DFT results

Calculations on Au4AsF (space group P-43m) with r²SCANh yield a theoretical VBM–CBM gap of 1.12 eV.
Calculations on gamma-CuI (space group F4̄3m) with GW (G0W0 from PBE) yield a theoretical VBM–CBM gap of 1.81 eV. In experiments on CuI (F-43m), the band gap is 3.0 eV (approximate).
Calculations on Cd₅S₃Se₂ (space group R3m) (ε_[0001] = +0.75%, uniaxial) with PET-MAD-S 1.6 (machine-learned potential) yield a V/N of 26.8 Å³/atom.
Calculations on a sheet of SnSe (both in-plane lattice constants changed by -1%) with PET-OMat-S (machine-learned potential) yield an elastic strain energy of 1.631 meV/atom and an average in-plane stress σ2D (+ tensile, − compressive) of -0.577 N/m.
With rev-vdW-DF2, we obtain for ZnSnO2 (space group P4/nmm) a V/N of 17.1 Å³/atom.
Calculations on Hf₂CSi (space group Pmmn) with GGA-PBE yield a V/N of 15.9 Å³/atom.
With CHGNet 0.3.0 (machine-learned potential), we obtain for α-Pt₂Si (ε_[100] = +2.4%, uniaxial) a lowest zone-center optical phonon frequency (negative if imaginary) of 68.53 cm⁻¹.
Calculations on Sr₂ZrNbO₆ (space group I4/m) with AM05 yield a formation energy from the elements of -3.24 eV/atom.
With HSE06@PBE, we obtain for a sheet of SnGeBi4Te8 (+0.75% uniaxial strain in its plane, at right angles to a shortest lattice vector) a theoretical Eg^dir of 1.260 eV.
Calculations on Ta₃NbO₁₀ (space group Pm) (under biaxial strain of +1.5% in the (100) plane) with GGA-PBEsol yield an elastic strain energy of 8.535 meV/atom and a mean biaxial stress (tension positive) of 6.818 GPa.
With GGA-PBE, we obtain for In₆GaAlN₈ (space group P3m1) (under biaxial strain of +3% in the (0001) plane) a theoretical VBM–CBM gap of 0.36 eV.
Calculations on WSbBr (space group P6̄m2) with rev-vdW-DF2 yield a density of states within about 0.2 eV of the Fermi energy of 0.783 states/eV per atom.